Within hybrid DFT (HSE06), tetragonal Al$_{2}$CuNi in P4/mmm is found to have a theoretical VBM–CBM gap of 0.0 eV. a (10$\bar{1}$0)-oriented trigonal ZnCd$_{5}$Te$_{6}$ surface in P31m (6.8 Å film) was studied in DFT (r2SCAN), where its theoretical VBM–CBM gap equals 2.2 eV. Within hybrid DFT (HSE06), a (010)-oriented orthorhombic Ag$_{2}$GeSSe$_{2}$ surface in Cmc2$_{1}$ (7.1 Å film) is found to have a theoretical VBM–CBM gap of 2.1 eV. Within DFT (PBEsol), a (010)-oriented orthorhombic Cd$_{2}$MgSTe$_{2}$ surface in Imm2 (13.2 Å film) is found to have a theoretical VBM–CBM gap of 1.5 eV.